Simulation summary

Compound & Functional & Remark & Activation energy Ea (reference: reactants adsorbed separately) [eV] \\
\hline
reaction of adsorbed CH with adsorbed O to form adsorbed OH and adsorbed C on Ru(0001) & r²SCAN+rVV10//rev-vdW-DF2 & the same calculation in rev-vdW-DF2 missed its lab check & 2.02 \\